When Al on Si's site next to Si on N's site in beta-Si3N4 [P63/m] (on the N site with 3 Si neighbours at a mean 1.73 Å, net spin 1 μB at charge +3 and 0 μB at charge +2, in a metastable form at charge +2) is calculated with DD-r²SCAN (remark: one charge is never the lowest (negative U); such values missed their lab check), the E_em^vert (e⁻ capture, initial q = +3) is 4.39 eV, the vertical photoionisation energy for electron release from charge state +2 is 6.91 eV and the vertical valence-band-to-defect transition energy, initial charge +3 is 2.56 eV.

When aluminum at the hafnium position in ordered Hf₀.₅Zr₀.₅O₂ [Pc, No. 7] (total magnetic moment 1 μB for q = 0 and 0 μB for q = -1) is calculated with DD-r²SCAN (remark: the same atoms are lower as another defect; such values missed their lab check), the E_em^vert (e⁻ capture, initial q = 0) is 3.30 eV and the vertical photoionisation energy for electron release from charge state -1 is 6.20 eV.

We ran DFT (r2SCAN) on indium at the gallium position complexed with a nitrogen self-interstitial in wurtzite gallium nitride (spin-polarized, total moment 2 μB at charge state +1 and 1 μB at charge state 0, not the lowest-energy structure but a metastable one at charge state 0) (remark: the pair isn't bound at some charges; such energies were too low in their lab check) and found that its E_em^vert (e⁻ capture, initial q = +1) is 0.05 eV, its vertical photoionisation energy for electron release from charge state 0 is 1.97 eV, its classical (Franck-Condon) emission energy for radiative hole capture at charge 0 is 0.40 eV and its vertical valence-band-to-defect transition energy, initial charge +1 is 2.31 eV.

We ran DD-r²SCAN on tungsten at the hafnium position complexed with an interstitial hydrogen atom in monoclinic hafnium oxide (spin-polarized, total moment 2 μB at charge state +1 and 1 μB at charge state 0, not the lowest-energy structure but a metastable one at charge state +1) (remark: such values missed their lab check) and found that its E_em^vert (e⁻ capture, initial q = +1) is 0.19 eV and its vertical photoionisation energy for electron release from charge state 0 is 5.73 eV.

We ran DFT (r2SCAN) on copper at the yttrium position in C-type yttrium oxide (Y site surrounded by 6 O atoms averaging 2.28 Å away, m_tot(q = +2) = 2 μB, m_tot(q = +1) = 1 μB) (remark: the same atoms are lower as another defect; the spin is unsure; one charge would lose its carrier to a band; such energies were too low in their lab check) and found that its E_em^vert (e⁻ capture, initial q = +2) is 4.11 eV.

We ran DFT (r2SCAN) on molybdenum at the aluminum position in α-alumina (total magnetic moment 0 μB for q = +3 and 1 μB for q = +2) (remark: such energies were too low in their lab check) and found that its E_em^vert (e⁻ capture, initial q = +3) is 5.15 eV and its vertical valence-band-to-defect transition energy, initial charge +3 is 2.00 eV.

We ran DD-r²SCAN on a substitutional gold atom complexed with an interstitial oxygen atom in silicon-I (total magnetic moment 0 μB for q = +1 and 1 μB for q = 0) (remark: such values missed their lab check) and found that its E_em^vert (e⁻ capture, initial q = +1) is 0.80 eV, its vertical photoionisation energy for electron release from charge state 0 is 0.98 eV, its classical (Franck-Condon) emission energy for radiative hole capture at charge 0 is 0.17 eV and its vertical valence-band-to-defect transition energy, initial charge +1 is 0.35 eV.

We ran hybrid DFT (HSE06) on Pd on Zr's site in monoclinic ZrO2 [P21/c] (net spin 2 μB at charge +2 and 1 μB at charge +1, in a metastable form at charge +1) (remark: the same atoms are lower as another defect; such energies were too low in their lab check) and found that its E_em^vert (e⁻ capture, initial q = +2) is 3.95 eV.

We ran hybrid DFT (HSE06) on magnesium at the aluminum position complexed with an aluminum vacancy in wurtzite aluminum nitride [P6₃mc, No. 186] (spin-polarized, total moment 2 μB at charge state +2 and 1 μB at charge state +1, not the lowest-energy structure but a metastable one at charge state +1) (remark: the same atoms are lower as another defect; one charge is never the lowest (negative U); such energies were too low in their lab check) and found that its E_em^vert (e⁻ capture, initial q = +2) is 4.00 eV and its vertical valence-band-to-defect transition energy, initial charge +2 is 1.59 eV.

We ran HISS on a vacancy of N in h-BN [P63/mmc] (net spin 0 μB at charge +1 and 1 μB at charge 0) (remark: such values missed their lab check) and found that its E_em^vert (e⁻ capture, initial q = +1) is 1.68 eV, its vertical photoionisation energy for electron release from charge state 0 is 3.50 eV, its classical (Franck-Condon) emission energy for radiative hole capture at charge 0 is 2.76 eV and its vertical valence-band-to-defect transition energy, initial charge +1 is 4.58 eV.

We ran HISS on magnesium at the germanium position in α-quartz germanium dioxide [P3₁21, No. 152] (m = 4 μB (q = +2) and 3 μB (q = +1), metastable geometry for q = +2 and +1) (remark: the same atoms are lower as another defect; such values missed their lab check) and found that its E_em^vert (e⁻ capture, initial q = +2) is 4.28 eV and its vertical valence-band-to-defect transition energy, initial charge +2 is 2.63 eV.

When a carbon self-interstitial in cubic diamond (carbon) (total magnetic moment 0 μB for q = 0 and 1 μB for q = -1) is calculated with HISS (remark: the spin is unsure; may be a broken-symmetry spin state; such values missed their lab check), the E_em^vert (e⁻ capture, initial q = 0) is 1.16 eV, the vertical photoionisation energy for electron release from charge state -1 is 1.28 eV, the classical (Franck-Condon) emission energy for radiative hole capture at charge -1 is 4.74 eV and the vertical valence-band-to-defect transition energy, initial charge 0 is 4.86 eV.

We ran DD-r²SCAN on nitrogen at the oxygen position complexed with an oxygen vacancy in monoclinic gallium oxide (at O sites with 3 Ga neighbors (average 1.91 Å) and 4 Ga neighbors (average 2.01 Å), spin moment 1 μB in the 0 charge state and 0 μB in the -1 charge state, with the -1 charge state in a metastable structure) (remark: one charge is never the lowest (negative U); the host also self-traps holes; such values missed their lab check) and found that its classical (Franck-Condon) emission energy for radiative hole capture at charge -1 is 2.84 eV and its vertical valence-band-to-defect transition energy, initial charge 0 is 5.37 eV.

When vanadium (V, which isn't a vacancy) on Zn's site in wurtzite ZnO [P63mc] (net spin 0 μB at charge +3 and 1 μB at charge +2) is calculated with DD-r²SCAN (remark: such values missed their lab check), the E_em^vert (e⁻ capture, initial q = +3) is 1.20 eV and the vertical valence-band-to-defect transition energy, initial charge +3 is 2.14 eV.

We ran HISS on hafnium at the silicon position complexed with an interstitial fluorine atom in α-quartz silica (spin-polarized, total moment 0 μB at charge state +1 and 1 μB at charge state 0, not the lowest-energy structure but a metastable one at charge state 0) (remark: it has rearranged away from the named sites; the same atoms are lower as another defect; a lower electronic state was found; such values missed their lab check) and found that its E_em^vert (e⁻ capture, initial q = +1) is 0.33 eV and its vertical valence-band-to-defect transition energy, initial charge +1 is 8.65 eV.

We ran DD-r²SCAN on manganese at the titanium position in rutile (titanium dioxide) (total magnetic moment 4 μB for q = +1 and 3 μB for q = 0) (remark: the same atoms are lower as another defect; depends on the cell's size; such values missed their lab check) and found that its E_em^vert (e⁻ capture, initial q = +1) is 1.96 eV.